DFT results

MoN (P6₃/mmc) by phonons alone in PBEsol, at 300 K -> mean free path of electrons at 300 K 5.3 nm
CuAl2-type Zr₂Ni by phonons alone in PBEsol, at 300 K -> mean free path of electrons at 300 K 2.3 nm
NaNb₃Au₂ (P4/mmm) by phonons alone in PBEsol, at 300 K -> mean free path of electrons at 300 K 4.5 nm
C16 Zr₂Rh by phonons alone in PBEsol, at 300 K -> mean free path of electrons at 300 K 1.1 nm